First-principles data

r2SCAN predicts that IrSi2 in C2/m has a mass density of 9.31 g/cm³, a cohesive energy (E_coh) of 6.03 eV per atom and a density of states at the Fermi level of 0.138 per eV per atom. r2SCAN predicts that HgPt2Sc2 in P4mm has a magnetic moment of 0.00 μB per atom.